{"compound": "CN|Ge1Si2|H at +1.5% strain with 6×10¹² holes per cm²", "method": "LDA (rigid bands)", "Stark-induced change in the band gap [meV]": 83}